Computed values

With GGA-PBEsol, we obtain for a (100) slab of orthorhombic SnGeSSe (Pmmn) (4.0 Å slab) a computed direct gap Eg,dir of 1.460 eV. With HISS, we obtain for a (100) slab of monoclinic YHOSe (P2₁/m) (10.3 Å slab) a computed direct gap Eg,dir of 4.005 eV. With LDA, we obtain for a (101̄0) slab of rhombohedral MgPb₃S₂Se₂ (R3̄m) (5.9 Å slab) a computed direct gap Eg,dir of 0.796 eV. Calculations on the (11-20) surface of BaRu2O6 (P-31m) (5.3 Å film) with HSE06 yield a computed direct gap Eg,dir of 0.877 eV. With HSE12, we obtain for a (010) slab of monoclinic PbSnSTe (P2₁/m) (8.6 Å slab) a computed direct gap Eg,dir of 1.853 eV. Calculations on hexagonal AcAt₃ (P6₃/m) with sX-LDA yield a computed direct gap Eg,dir of 3.120 eV and a directional harmonic mean hole mass ⟨1/mh*⟩⁻¹ of 0.611 m₀. Calculations on a thin (100)-oriented layer of BiAlO₃ (bismuth aluminum oxide) (approximately 8 Å thick, indexed in the ordered unit cell, with Sc on the outermost Bi sites) with HSE06 yield a computed direct gap Eg,dir of 3.972 eV. Calculations on the (11-20) surface of SrPtTeO6 (P312) (10.5 Å film) with LDA yield a computed direct gap Eg,dir of 0.594 eV.